{"formula": "Y2ScVO6 (yttrium scandium vanadium oxide)", "sg": "R3", "xc": "r2SCAN+U", "average Bader volume of Y [Å³]": 12.8, "average Bader volume of Sc [Å³]": 8.2, "average Bader volume of V [Å³]": 8.0, "average Bader volume of O [Å³]": 13.5}
{"formula": "La8As4Se3", "sg": "C2/m", "xc": "r2SCAN+rVV10", "average Bader volume of La [Å³]": 26.3, "average Bader volume of As [Å³]": 35.2, "average Bader volume of Se [Å³]": 33.5}
{"formula": "CuIn3P2S2", "sg": "P-4m2", "xc": "DFT-r2SCAN", "average Bader volume of Cu [Å³]": 14.7, "average Bader volume of In [Å³]": 20.5, "average Bader volume of P [Å³]": 29.2, "average Bader volume of S [Å³]": 26.6}
{"formula": "InGaHfF6 (indium gallium hafnium fluoride)", "sg": "C2", "xc": "DFT-r2SCAN", "average Bader volume of In [Å³]": 33.9, "average Bader volume of Ga [Å³]": 25.6, "average Bader volume of Hf [Å³]": 9.9, "average Bader volume of F [Å³]": 17.5}
{"formula": "Ba2AuNpS5 (barium gold neptunium sulfide)", "sg": "Cmc21", "xc": "r2SCAN+rVV10", "average Bader volume of Ba [Å³]": 25.7, "average Bader volume of Au [Å³]": 23.6, "average Bader volume of Np [Å³]": 18.8, "average Bader volume of S [Å³]": 27.7}
{"formula": "Ba2Cu3Al5 intermetallic", "sg": "Ibam", "xc": "DFT-r2SCAN", "average Bader volume of Ba [Å³]": 26.0, "average Bader volume of Cu [Å³]": 24.4, "average Bader volume of Al [Å³]": 18.3}
{"formula": "pyrochlore neodymium stannate", "xc": "DFT-r2SCAN", "average Bader volume of Nd [Å³]": 16.3, "average Bader volume of Sn [Å³]": 10.1, "average Bader volume of O [Å³]": 13.8}
{"formula": "LaScS3 (lanthanum scandium sulfide)", "sg": "Pnma", "xc": "DFT-r2SCAN", "average Bader volume of La [Å³]": 20.4, "average Bader volume of Sc [Å³]": 10.0, "average Bader volume of S [Å³]": 26.0}
{"formula": "CaLaIn intermetallic", "sg": "P63/mmc", "xc": "DFT-r2SCAN", "average Bader volume of Ca [Å³]": 17.6, "average Bader volume of La [Å³]": 29.1, "average Bader volume of In [Å³]": 50.0}
{"formula": "PtAg4Au", "sg": "P4/mmm", "xc": "DFT-r2SCAN", "average Bader volume of Pt [Å³]": 18.2, "average Bader volume of Ag [Å³]": 16.1, "average Bader volume of Au [Å³]": 18.8}
{"formula": "Zr3NiRu2", "sg": "P4/mmm", "xc": "DFT-r2SCAN", "average Bader volume of Zr [Å³]": 13.5, "average Bader volume of Ni [Å³]": 18.1, "average Bader volume of Ru [Å³]": 21.7}
{"formula": "HgCdPBr", "sg": "Pmma", "xc": "r2SCAN+rVV10", "average Bader volume of Hg [Å³]": 28.5, "average Bader volume of Cd [Å³]": 22.4, "average Bader volume of P [Å³]": 27.2, "average Bader volume of Br [Å³]": 37.2}
{"formula": "Rb2Cr2UO10", "sg": "P-1", "xc": "DFT-r2SCAN", "average Bader volume of Rb [Å³]": 27.0, "average Bader volume of Cr [Å³]": 7.3, "average Bader volume of U [Å³]": 14.4, "average Bader volume of O [Å³]": 17.9}
{"formula": "YAu2Si2", "sg": "I4/mmm", "xc": "DFT-r2SCAN", "average Bader volume of Y [Å³]": 15.8, "average Bader volume of Au [Å³]": 22.0, "average Bader volume of Si [Å³]": 16.0}
{"formula": "TiNbPd2 intermetallic", "sg": "P4/mmm", "xc": "DFT-r2SCAN", "average Bader volume of Ti [Å³]": 10.5, "average Bader volume of Nb [Å³]": 15.2, "average Bader volume of Pd [Å³]": 18.5}
{"formula": "Be2Sn2As3P", "sg": "C2", "xc": "DFT-r2SCAN", "average Bader volume of Be [Å³]": 2.6, "average Bader volume of Sn [Å³]": 23.2, "average Bader volume of As [Å³]": 30.7, "average Bader volume of P [Å³]": 29.3}
{"formula": "MgTi2O4 (magnesium titanium oxide)", "sg": "P21", "xc": "r2SCAN+U", "average Bader volume of Mg [Å³]": 4.7, "average Bader volume of Ti [Å³]": 8.4, "average Bader volume of O [Å³]": 13.8}
{"formula": "BiGe4Te5", "sg": "Immm", "xc": "r2SCAN+rVV10", "average Bader volume of Bi [Å³]": 27.9, "average Bader volume of Ge [Å³]": 20.7, "average Bader volume of Te [Å³]": 33.0}
{"formula": "Ca4MgIn3", "sg": "R-3m", "xc": "DFT-r2SCAN", "average Bader volume of Ca [Å³]": 16.1, "average Bader volume of Mg [Å³]": 28.4, "average Bader volume of In [Å³]": 45.6}
{"formula": "SrIrSn3 intermetallic", "sg": "I4mm", "xc": "DFT-r2SCAN", "average Bader volume of Sr [Å³]": 20.4, "average Bader volume of Ir [Å³]": 28.3, "average Bader volume of Sn [Å³]": 26.8}
{"formula": "TaVO5 (tantalum vanadium oxide)", "sg": "Pnma", "xc": "DFT-r2SCAN", "average Bader volume of Ta [Å³]": 9.1, "average Bader volume of V [Å³]": 7.8, "average Bader volume of O [Å³]": 17.3}
{"formula": "CaZnSiO4", "sg": "Cmcm", "xc": "DFT-r2SCAN", "average Bader volume of Ca [Å³]": 11.3, "average Bader volume of Zn [Å³]": 11.0, "average Bader volume of Si [Å³]": 2.8, "average Bader volume of O [Å³]": 14.8}
{"formula": "NaBa2ReN4", "sg": "P21/m", "xc": "DFT-r2SCAN", "average Bader volume of Na [Å³]": 9.1, "average Bader volume of Ba [Å³]": 25.4, "average Bader volume of Re [Å³]": 12.7, "average Bader volume of N [Å³]": 18.4}
{"formula": "CaNiPtSi2 (calcium nickel platinum silicide)", "sg": "I-4m2", "xc": "DFT-r2SCAN", "average Bader volume of Ca [Å³]": 12.6, "average Bader volume of Ni [Å³]": 14.2, "average Bader volume of Pt [Å³]": 24.0, "average Bader volume of Si [Å³]": 15.3}
{"formula": "RbLaPdO3 (rubidium lanthanum palladium oxide)", "sg": "C2/m", "xc": "DFT-r2SCAN", "average Bader volume of Rb [Å³]": 24.6, "average Bader volume of La [Å³]": 18.4, "average Bader volume of Pd [Å³]": 17.4, "average Bader volume of O [Å³]": 13.8}
{"formula": "VFe6Si (vanadium iron silicide)", "sg": "P4/mmm", "xc": "DFT-r2SCAN", "average Bader volume of V [Å³]": 9.8, "average Bader volume of Fe [Å³]": 11.6, "average Bader volume of Si [Å³]": 13.3}
{"formula": "Sr2Pt3GeSi4", "sg": "P-4m2", "xc": "DFT-r2SCAN", "average Bader volume of Sr [Å³]": 16.9, "average Bader volume of Pt [Å³]": 25.2, "average Bader volume of Ge [Å³]": 19.1, "average Bader volume of Si [Å³]": 14.4}
{"formula": "SrCo2Si2", "sg": "Fddd", "xc": "DFT-r2SCAN", "average Bader volume of Sr [Å³]": 17.6, "average Bader volume of Co [Å³]": 16.1, "average Bader volume of Si [Å³]": 17.5}
{"formula": "Hf3Rh2Pd intermetallic", "sg": "Cmmm", "xc": "DFT-r2SCAN", "average Bader volume of Hf [Å³]": 13.6, "average Bader volume of Rh [Å³]": 21.6, "average Bader volume of Pd [Å³]": 21.0}
{"formula": "NiIr2F9 (nickel iridium fluoride)", "sg": "P321", "xc": "r2SCAN+U", "average Bader volume of Ni [Å³]": 9.8, "average Bader volume of Ir [Å³]": 12.8, "average Bader volume of F [Å³]": 13.1}
{"formula": "Y4MgZn2Ga intermetallic", "sg": "R-3m", "xc": "DFT-r2SCAN", "average Bader volume of Y [Å³]": 18.7, "average Bader volume of Mg [Å³]": 15.6, "average Bader volume of Zn [Å³]": 33.6, "average Bader volume of Ga [Å³]": 32.8}
{"formula": "La2SiTe", "sg": "R-3m", "xc": "r2SCAN+rVV10", "average Bader volume of La [Å³]": 24.3, "average Bader volume of Si [Å³]": 37.7, "average Bader volume of Te [Å³]": 43.4}